Calculated properties

When a slab model of the monoclinic Hf0.5Zr0.5O2 (001) surface (P21/c, free-standing, 8 cation layers) (alternating Hf/Zr layers, 2 substitution(s) of 2 F for one O per 27 Å² cell on each side) is calculated with HSE06 on r2SCAN+rVV10 geometries (remark: this method missed its lab check; the k-mesh can miss a band edge), the ionization energy from the bulk VBM at the surface with the higher vacuum level is 10.32 eV and the ionization energy from the bulk VBM at the surface with the lower vacuum level is 10.22 eV.
We ran one-shot HSE06 on r2SCAN+rVV10 orbitals and geometries on a slab model of the monoclinic ZrO2 (111) surface (P21/c, free-standing, 5 cation layers) (after adsorption of 1 HCl per 49 Å² on each of the two surfaces) (remark: not checked against measurements; sensitive to the arrangement of H; the k-mesh can miss a band edge) and found that its ionisation energy (mean of both faces) is 8.46 eV, its average electron affinity (EA) of the top and bottom surfaces is 3.28 eV and its calculated E_gap (counting any surface states) is 5.18 eV.
When a substrate-free HfO2 film with a thickness of 8 cation layers, cut parallel to the (110) plane of the polar Pca21 crystal (polar along c, each face carrying 4 H2O per 36 Å² surface cell) is calculated with one-shot HSE06 on r2SCAN+rVV10 orbitals and geometries (remark: not checked against measurements; some molecules are loosely bound and turn easily; sensitive to the arrangement of H; the k-mesh can miss a band edge), the ionisation energy (mean of both faces) is 7.55 eV, the average electron affinity (EA) of the top and bottom surfaces is 1.22 eV and the calculated E_gap (counting any surface states) is 6.33 eV.
When an unsupported (01-12) slab of corundum-type α-Al2O3 (space group R-3c) containing 14 cation layers (indexed with a = 4.8 Å, b = 4.8 Å, c = 13.0 Å, no adsorbates) is calculated with one-shot HSE06 on r2SCAN+rVV10 orbitals and geometries (remark: not checked against measurements; the k-mesh can miss a band edge), the ionisation energy (mean of both faces) is 7.47 eV, the average electron affinity (EA) of the top and bottom surfaces is 1.60 eV and the calculated E_gap (counting any surface states) is 5.87 eV.
When a freestanding (001)-oriented brookite (Pbca) TiO2 film 6 cation layers thick (ε∥ = -2% (biaxial), both faces clean, (hkl) in the 9.2 × 5.4 × 5.1 Å setting) is calculated with one-shot HSE06 on r2SCAN+rVV10 orbitals and geometries (remark: not checked against measurements; the k-mesh can miss a band edge), the ionisation energy (mean of both faces) is 7.93 eV.
We ran one-shot HSE06 on r2SCAN+rVV10 orbitals and geometries on a freestanding (10-10)-oriented film of wurtzite ZnO (P63mc, 8 cation layers thick) (uncovered surfaces) (remark: not checked against measurements; the k-mesh can miss a band edge) and found that its ionisation energy (mean of both faces) is 7.01 eV, its average electron affinity (EA) of the top and bottom surfaces is 4.61 eV and its calculated E_gap (counting any surface states) is 2.40 eV.
When a freestanding (10-10)-oriented film of wurtzite AlN (P63mc, 6 cation layers thick) (bare slab subjected to a biaxial strain of +2%) is calculated with one-shot HSE06 on r2SCAN+rVV10 orbitals and geometries (remark: not checked against measurements; the k-mesh can miss a band edge), the ionisation energy (mean of both faces) is 6.46 eV, the average electron affinity (EA) of the top and bottom surfaces is 2.22 eV and the calculated E_gap (counting any surface states) is 4.24 eV.
When free-standing GeO2 in the rutile structure (P42/mnm, (101) slab, thickness = 5 cation layers) (uncovered surfaces) is calculated with r2SCAN+rVV10 (remark: the same calculation in HSE06 missed its lab check; the k-mesh can miss a band edge), the IP (bulk VBM, average of both sides) is 7.79 eV.